First-principles data

According to DFT (r2SCAN), NpBe13 (Fm-3c, no. 226) has a maximum spin moment within an atomic sphere of 3.54 μ_B. As measured, it has an ordered moment of 0.94 μB (NaZn13 type, for Np, second of two moments, noncollinear, neutron diffraction).
According to r²SCAN+rVV10, Cs2Pb2NpS6 (C2/m, no. 12) has a maximum spin moment within an atomic sphere of 1.74 μ_B.
According to DFT (r2SCAN), Nb6W5Fe (Immm, no. 71) has a maximum spin moment within an atomic sphere of 2.15 μ_B.
At the DFT (r2SCAN) level, CrAu3 (I4/mmm, no. 139) shows a maximum spin moment within an atomic sphere of 3.83 μ_B.